{"compound": "NbCsB2O6", "space_group": "Pmn21", "method": "DFT-r2SCAN", "remark": "signs depend on the cell's orientation", "piezoelectric strain coefficient (d15) [pC/N]": 2.1, "piezoelectric strain coefficient (d24) [pC/N]": -13.9, "piezoelectric strain coefficient (d31) [pC/N]": 5.7, "piezoelectric strain coefficient (d32) [pC/N]": -1.4, "piezoelectric strain coefficient (d33) [pC/N]": -0.4}
{"compound": "huntite-type erbium aluminium borate", "method": "DFT-r2SCAN", "remark": "signs depend on the cell's orientation", "piezoelectric strain coefficient (d11) [pC/N]": 5.3, "piezoelectric strain coefficient (d14) [pC/N]": -7.9}